Simulation summary

Q: What does r²SCAN give for the (100) surface plane of Sn₈Zn₇MgAs₁₆ (I4̄, #82) (remark: may be polar)?
A: The surface energy is 0.76 J/m².

Q: What does r2SCAN+rVV10 give for the (101) surface plane of In₂GeS (I4̄2d, #122)?
A: The surface energy is 0.74 J/m².